Simulation summary

With transition-state theory on optB88-vdW//r2SCAN+rVV10, we obtain for the reaction [C5H7O2]* + HfCp(OMe)3 → OMe* + [C5H7O2]Hf(C5H5)(OMe)2 (HfCp(OMe)3 = (cyclopentadienyl)trimethoxohafnium) at a full inhibitor layer of acetylacetone (enol) (bound by Hacac + NH2* → C5H7O2* + NH3; 3.4 per nm²), less one molecule per cell, on a-Si₃N₄ with 4.3 NH₂/nm² and 4.3 NH/nm² (1.16 nm² slab cell, gas phase at 10 Pa) (remark: not checked against measurements; an unconfirmed saddle; its edge-sharing tetrahedra may be unusually reactive; one patch of a glass that a learned potential made; the slab has a lower form; with estimated vibrations) a common logarithm of the forward reaction rate coefficient (per second, from the adsorbed state) at 250 °C of -12.5.